Simulation summary

| Formula | Symmetry | Functional | Remark | Result |
|---|---|---|---|---|
| monoclinic InCdCo4Ge4 | C2/m | DFT-LDA | - | cell volume per atom 14 Å^3/atom |
| monoclinic Rb3At2IBr3Cl3 | Cm | GGA-PBEsol | - | elastic-constant Debye temperature TD 91.90 K |
| tetragonal CdSb2 | I4122 | TM | doubtful: the gap is so narrow that the bands may be crossed or inverted | calculated band gap 0.1 eV |
| trigonal In2Sc3LuN6 | P3m1 | HSE06 hybrid DFT | - | cell volume per atom 12 Å^3/atom |